Q: What does rev-vdW-DF2 give for an Al adatom on bare MgO(100) (remark: the same calculation in r2SCAN+rVV10 missed its lab check on barriers)?
A: The surface migration energy by the hopping mechanism, easiest direction is 0.379 eV.

Q: What does r²SCAN+rVV10 give for a single Fe adatom on monolayer h-BN (remark: this method missed its lab check on barriers)?
A: The surface migration energy by the hopping mechanism, easiest direction is 0.015 eV.

Task: estimate the RPBE result for one adsorbed Mg atom on an Ag(111) substrate (remark: the same calculation in r2SCAN+rVV10 missed its lab check on barriers).
Answer: surface migration energy by the hopping mechanism, easiest direction 0.032 eV

Q: What does PBEsol give for one adsorbed Cl atom on an Rh(100) substrate (remark: the same calculation in r2SCAN+rVV10 missed its lab check on barriers)?
A: The surface migration energy by the hopping mechanism, easiest direction is 0.270 eV.

Task: estimate the PBEsol result for a single adatom of Co on the Cu(111) substrate capped with one pseudomorphic Ir layer (remark: not checked against measurements; probably depends on the cell's size; the added element's arrangement is assumed).
Answer: surface migration energy by the hopping mechanism, easiest direction 0.328 eV

Q: What does RPBE give for a V adatom on bare TaC(100) (remark: the same calculation in r2SCAN+rVV10 missed its lab check on barriers)?
A: The surface migration energy by the hopping mechanism, easiest direction is 0.254 eV.

Q: What does rev-vdW-DF2 give for an individual ruthenium adatom on the surface of monolayer 1T-PtSe₂ (remark: the same calculation in r2SCAN+rVV10 missed its lab check on barriers)?
A: The surface migration energy by the hopping mechanism, easiest direction is 0.895 eV.

Q: What does PBEsol give for one Au adatom on adsorbate-free wurtzite ZnO(101̄0) (remark: the same calculation in r2SCAN+rVV10 missed its lab check on barriers)?
A: The surface migration energy by the hopping mechanism, easiest direction is 0.195 eV and the activation energy for adatom hopping in the second easiest direction is 0.564 eV.

Q: What does PBEsol give for a single Hf adatom on Pd(100) (remark: the same calculation in r2SCAN+rVV10 missed its lab check on barriers)?
A: The surface migration energy by the hopping mechanism, easiest direction is 1.408 eV and the exchange-mechanism migration barrier of the adatom at the surface is 0.594 eV.

Q: What does r²SCAN+rVV10 give for a single Au adatom on bare WC(0001), ending in W (remark: this method missed its lab check on barriers)?
A: The surface migration energy by the hopping mechanism, easiest direction is 0.312 eV.

Task: estimate the r²SCAN+rVV10 result for a single Al adatom on monolayer MoSe₂ (remark: this method missed its lab check on barriers).
Answer: surface migration energy by the hopping mechanism, easiest direction 0.236 eV

Q: What does r²SCAN+rVV10 give for a lone W adatom on two epitaxial Pd monolayers strained to the in-plane lattice of the underlying Ru(0001) (remark: not checked against measurements; the added element's arrangement is assumed)?
A: The surface migration energy by the hopping mechanism, easiest direction is 0.134 eV and the exchange-mechanism migration barrier of the adatom at the surface is 0.615 eV.

Task: estimate the r²SCAN+rVV10 result for one adsorbed Au atom on an Ir(110) substrate (remark: this method missed its lab check on barriers; the program warned about an electronic state; the slab's magnetism may be an artefact).
Answer: surface migration energy by the hopping mechanism, easiest direction 0.509 eV, activation energy for adatom hopping in the second easiest direction 0.972 eV and exchange-mechanism migration barrier of the adatom at the surface 1.273 eV

Task: estimate the r²SCAN+rVV10 result for one adsorbed P atom on an Au(111) substrate (remark: this method missed its lab check on barriers).
Answer: surface migration energy by the hopping mechanism, easiest direction 0.402 eV

Task: estimate the r²SCAN+rVV10 result for a single Ga adatom on TiN(111), with a full layer of NH in the places of the next N (remark: this method missed its lab check on barriers; an idealized termination).
Answer: surface migration energy by the hopping mechanism, easiest direction 0.388 eV

Task: estimate the r²SCAN+rVV10 result for single Nb adatom, θ-TaN(0001) with full NH coverage in place of the next N (remark: this method missed its lab check on barriers; the adatom is metastable, as it's lower once it enters or rearranges the surface; it has partly or wholly broken a bond of the surface; the program warned about an electronic state; the slab's magnetism may be an artefact; an idealized termination).
Answer: surface migration energy by the hopping mechanism, easiest direction 2.063 eV